DFT results

When the reaction O-Mg(EtCp)* + O3 → O-Mg(EtCpO3)* (oxidant's insertion; following O-H* + Mg(EtCp)2 → O-Mg(EtCp)* + EtCpH; the grafted Mg is bonded to one O and one OH of the surface) on α-cristobalite SiO₂(101) with 4.9 Q3 silanols (single Si-OH) per nm² (cell cross-section 1.63 nm² parallel to the surface) is calculated with transition-state theory on RPBE//r²SCAN+rVV10 (remark: not checked against measurements; one determinant describes ozone poorly), the log10 r (r in s⁻¹ per free site), from the gas phase at 1 Torr and 100 °C is -9.1, the log10 r (r in s⁻¹ per free site), from the gas phase at 1 Torr and 200 °C is -7.0, the log10 r (r in s⁻¹ per free site), from the gas phase at 1 Torr and 300 °C is -5.6 and the log10 r (r in s⁻¹ per free site), from the gas phase at 1 Torr and 400 °C is -4.5. When the etch step (*Si)2SiF2 + Br2(g) → (*Si)SiBrF2 + *SiBr (Br2 breaking the Si-Si back bond; once the site has reacted with 1 F2) on F/Si(111) at a coverage of one F on every top-layer Si atom (computational cell spanning 1.15 nm² in the surface plane) is calculated with transition-state theory on rev-vdW-DF2//r²SCAN+rVV10 (remark: r2SCAN+rVV10 missed its lab check on barriers; a lower path may exist; an adsorbed atom starts beneath the surface), the log₁₀ of the barrier-crossing rate (s⁻¹ per free site) from the gas phase at 25 °C and 1 Torr is -4.7, the log₁₀ of the barrier-crossing rate (s⁻¹ per free site) from the gas phase at 250 °C and 1 Torr is -1.8, the log₁₀ of the barrier-crossing rate (s⁻¹ per free site) from the gas phase at 600 °C and 1 Torr is 0.0, the decadic logarithm of the barrier-crossing rate constant in s⁻¹ from the adsorbed state at 25 °C is 2.7 and the decadic logarithm of the barrier-crossing rate constant in s⁻¹ from the adsorbed state at 250 °C is 6.8.